Compound; Case; Functional; Remark; Log10 of the reaction probability per collision from the gas (300 °C, if the layer doesn't block it)
reaction Mo(CH2CHCH2)Cp(CO)2* → Mo(CH2CHCH)Cp(CO)2* + H* on Mo(110) precovered with 4.6 O per nm²; surface cell area 1.75 nm²; harmonic transition-state theory on r2SCAN+rVV10//rev-vdW-DF2; "the same calculation in rev-vdW-DF2 missed its lab check on clean surfaces' barriers; any barrier to entering the layer is left out; may be too fast, as any rise to the separated fragments isn't counted"; 0.0
the reaction CH3CH2OH* → CH3CHOH* + H* on Ru(0001) precovered with 11.8 F per nm²; 1.02 nm² cell; harmonic transition-state theory on rev-vdW-DF2; "this method missed its lab check on clean surfaces' barriers; any barrier to entering the layer is left out"; -6.6
reaction chd* → cyclo[CH2CHCHCHCHCH]* + H* on Rh(111) precovered with 1.9 (EtCp) per nm²; 1.57 nm² cell, chd: 1,3-cyclohexadiene; harmonic transition-state theory on optB88-vdW//rev-vdW-DF2; "the same calculation in rev-vdW-DF2 missed its lab check on clean surfaces' barriers; any barrier to entering the layer is left out; may be too fast, as any rise to the separated fragments isn't counted"; 0.0
dissociation of adsorbed (CH3)3CNH2 into adsorbed CH3C(CH2)(CH3)NH2 and H on Cl-precovered Ir(111) (6.8 Cl atoms per nm²); surface cell area 1.03 nm²; harmonic transition-state theory on RPBE//rev-vdW-DF2; "any barrier to entering the layer is left out; may be too fast, as any rise to the separated fragments isn't counted"; -15.7
reaction Co(tmeda)Cl2* → Co(tmeda)Cl* + Cl* on Si-terminated CoSi2(111) precovered with 2.7 N(CH3)2 per nm²; 1.49 nm² cell, tmeda: tetramethylethylenediamine; harmonic transition-state theory on r2SCAN+rVV10//rev-vdW-DF2; "the same calculation in rev-vdW-DF2 missed its lab check on clean surfaces' barriers; only an estimate, as no saddle converged; may be too fast, as any rise to the separated fragments isn't counted"; 0.0
reaction SiH3N(CH3)2* → N(CH3)2* + SiH3* on Si-terminated PtSi(011) (axes b < a < c) precovered with 5.1 F per nm²; surface cell area 1.58 nm²; harmonic transition-state theory on r2SCAN+rVV10//rev-vdW-DF2; "the same calculation in rev-vdW-DF2 missed its lab check on clean surfaces' barriers; the surface itself rearranges; the layer rearranges into a higher form than its reference, and a lower one may exist; any barrier to entering the layer is left out; may be too fast, as any rise to the separated fragments isn't counted"; -7.5
reaction Si3H8* → SiH3SiHSiH3* + H* on Si-terminated tetragonal MoSi2(112) precovered with 3.6 (Cp) per nm²; surface cell area 1.65 nm²; harmonic transition-state theory on RPBE//rev-vdW-DF2; "the barrier may be too high, as the path starts above the reactants' lowest state; the layer rearranges into a higher form than its reference, and a lower one may exist; the search may have missed a lower arrangement of the layer"; -28.4
MoO2Cl2(ads) → MoO2Cl(ads) + Cl(ads) on Mo3Si(110) (Si termination, O precoverage 11.8 nm⁻²); surface cell area 1.35 nm²; harmonic transition-state theory on RPBE//rev-vdW-DF2; "the layer has a lower arrangement that the search missed; the surface itself rearranges; the layer rearranges into a higher form than its reference, and a lower one may exist; any barrier to entering the layer is left out"; -18.9
reaction Sc(Me-amd)Cp2* → Sc(cyclo[CCHCHCHCH])(Me-amd)(Cp)* + H* on Al/Sc-terminated Al3Sc(111) precovered with 2.0 (Cp) per nm²; 2.03 nm² cell, Me-amd: N,N'-dimethylacetamidinate; harmonic transition-state theory on r2SCAN+rVV10//rev-vdW-DF2; "the same calculation in rev-vdW-DF2 missed its lab check on clean surfaces' barriers; any barrier to entering the layer is left out; may be too fast, as any rise to the separated fragments isn't counted"; -8.5
reaction Si3H8* → SiH3SiH2* + SiH3* on Ni-terminated δ-Ni2Si(100) (axes b < a < c) precovered with 5.7 Cl per nm²; surface cell area 1.05 nm²; harmonic transition-state theory on optB88-vdW//rev-vdW-DF2; "the same calculation in rev-vdW-DF2 missed its lab check on clean surfaces' barriers; only an estimate, as no saddle converged"; -0.9
cleavage of Al(CH3)2Cl* into Al(CH3)2* + Cl* on a RuAl(100) slab terminated by Al and pre-covered by 1.9 PF3 per nm²; surface cell area 1.07 nm²; harmonic transition-state theory on rev-vdW-DF2; "this method missed its lab check on clean surfaces' barriers; may be too fast, as any rise to the separated fragments isn't counted"; 0.0
reaction Ni(tmeda)Cl2* → Ni(CH3N(CH2)CH2CH2N(CH3)CH3)Cl2* + H* on Ni/Si-terminated NiSi(111) precovered with 2.6 N(CH3)2 per nm²; 1.54 nm² cell, tmeda: tetramethylethylenediamine; harmonic transition-state theory on r2SCAN+rVV10//rev-vdW-DF2; "the same calculation in rev-vdW-DF2 missed its lab check on clean surfaces' barriers; the barrier may be too low, as DFT didn't follow the whole path; may be too fast, as any rise to the separated fragments isn't counted; may be bound too weakly, as this method favours another spin"; -8.6
SiH2I2* → SiH2I* + I* step on NbSi2(10-12) with Si termination and 5.2 I per nm² preadsorbed; surface cell area 1.53 nm²; harmonic transition-state theory on RPBE//rev-vdW-DF2; a lower path, on which other bonds change too, may exist; -21.9